DFT results

When Te substituting for S in V5S4 in I4/m (1 in 12) is calculated with DFT (PBE) (remark: doubtful: it includes the strain energy of another functional's geometry), the ΔE_sub is 2.41 eV.
We ran HSE06@PBE on Ge5Si (0 1 0) in Imm2, orthorhombic (18.0 Å film, hydrogen-capped) and found that its computed electronic band gap is 1.18 eV.
We ran DFT (PBEsol) on neutral O_i in hafnium zirconium hydride HfZrH4 in Imma, orthorhombic (24-atom cell, from the pure elements) and found that its formation energy E_f is -3.11 eV.
In experiments on BaS (cubic, Fm-3m), the electron affinity is 0.84 eV (800 K). We ran PBE0@PBE on NaCl-type BaS (1 1 0) (11.4 Å film) and found that its conduction band minimum below the vacuum level is 1.46 eV.
We ran DFT (PBE) on neutral H_i in SnSi9C2 in Cm, monoclinic (36-atom cell) and found that its electronic density of states near the Fermi level (within about 0.4 eV) is 0.145 states/eV per atom.
We ran DFT-LDA on Sn_Sb (next to 3 Ga and 1 In) in InGa2PSb2 in P3m1, trigonal (1 in 8) and found that its electronic density of states near the Fermi level (within about 0.4 eV) is 0.167 states/eV per atom.
We ran MACE-MPA-0 (machine-learned potential) on the magnesium zinc oxide MgZnO2 in Pmmn, orthorhombic and found that its average volume per atom is 9.9 Å3/atom.
When PbSbAsO6 in P312 is calculated with DFT-LDA, the average electron effective mass is 0.36 m0.